Within r²SCAN+U, Ca$_{4}$NiO$_{5}$ (Pmn2$_{1}$) is found to have a formation enthalpy of -2.83 eV per atom.

Within r²SCAN+rVV10, Ti$_{3}$NbP$_{5}$ (P2$_{1}$/m) is found to have a formation enthalpy of -1.10 eV per atom.

Within DFT (r2SCAN), Li$_{5}$N (Immm) is found to have a formation enthalpy of -0.16 eV per atom.

ZrNb$_{2}$O$_{7}$ (Ima2) was studied in r²SCAN+rVV10, where its formation enthalpy equals -3.15 eV per atom.

Within DFT (r2SCAN), Ta$_{3}$C (R-3m) is found to have a formation enthalpy of -0.43 eV per atom.

Within r²SCAN+rVV10, ScSbS$_{3}$ (Pnma) is found to have a formation enthalpy of -1.27 eV per atom.

Within DFT (r2SCAN), CaCdVO$_{3}$Te (P1) is found to have a formation enthalpy of -2.15 eV per atom.

Within r²SCAN+rVV10, FePdSnGeS$_{4}$ (P2$_{1}$) is found to have a formation enthalpy of -0.48 eV per atom.

Within DFT (r2SCAN), Ge3WN6 (P-1) (no spin) is found to have a formation enthalpy of -0.06 eV per atom.

Within DFT (r2SCAN), CaZrSe$_{3}$ (C2/m) is found to have a formation enthalpy of -1.84 eV per atom.

PdZrF$_{8}$ (P4/mmm) was studied in r²SCAN+rVV10, where its formation enthalpy equals -2.44 eV per atom.

Within r²SCAN+U, post-spinel NaV$_{2}$O$_{4}$ is found to have a formation enthalpy of -2.44 eV per atom.

Sn$_{2}$SiO$_{4}$ (P-1) was studied in r²SCAN+rVV10, where its formation enthalpy equals -2.11 eV per atom.

SrCaSi (P-62m) was studied in LAK, where its formation enthalpy equals -0.43 eV per atom.

Pd$_{2}$HfO$_{6}$ (Pmn2$_{1}$) was studied in DFT (r2SCAN), where its formation enthalpy equals -1.54 eV per atom.

Within DFT (r2SCAN), Ca$_{3}$Rh$_{4}$Sn$_{13}$ (Pm-3n) is found to have a formation enthalpy of -0.49 eV per atom.

Within DFT (r2SCAN), Ag$_{2}$HfTiO$_{5}$ (P-1) is found to have a formation enthalpy of -2.35 eV per atom.

Within DFT (r2SCAN), Cs$_{2}$BaI$_{4}$ (I-42d) is found to have a formation enthalpy of -1.91 eV per atom.

Within DFT (r2SCAN), Cu2ZrO5 (P21/m) is found to have a formation enthalpy of -1.73 eV per atom.

Sr$_{5}$Sn$_{2}$Ge (I4/mcm) was studied in DFT (r2SCAN), where its formation enthalpy equals -0.67 eV per atom.

Tl$_{3}$MnO$_{4}$ (P6$_{3}$) was studied in r²SCAN+U+rVV10, where its formation enthalpy equals -1.11 eV per atom.

YScZrO$_{5}$ (P1) was studied in DFT (r2SCAN), where its formation enthalpy equals -3.82 eV per atom.

Ni$_{3}$BeSi$_{4}$ (R-3m) was studied in DFT (r2SCAN), where its formation enthalpy equals -0.43 eV per atom.

Mn$_{2}$PdBi$_{2}$ (P3m1) was studied in r²SCAN+rVV10, where its formation enthalpy equals -0.18 eV per atom.

Within DFT (r2SCAN), Ca2GaSnN3 (P21/m) is found to have a formation enthalpy of -0.73 eV per atom.

Cu$_{3}$InO$_{6}$ (Cm) was studied in DFT (r2SCAN), where its formation enthalpy equals -0.85 eV per atom.

CrV$_{3}$O$_{7}$ (P-1) was studied in r²SCAN+U, where its formation enthalpy equals -2.46 eV per atom.

Within r²SCAN+rVV10, BaHgSnTe4 (Ama2) (no spin) is found to have a formation enthalpy of -0.74 eV per atom.

Mg3MnScN4 (Pmc21) was studied in DFT (r2SCAN), where its formation enthalpy equals -1.01 eV per atom.

alpha-Ag$_{3}$VO$_{4}$ was studied in DFT (r2SCAN), where its formation enthalpy equals -1.26 eV per atom.

Within DFT (r2SCAN), Zn3Sb2As4 (P21) is found to have a formation enthalpy of -0.18 eV per atom.

Within DFT (r2SCAN), Y$_{5}$C$_{3}$P (Pbam) is found to have a formation enthalpy of -0.75 eV per atom.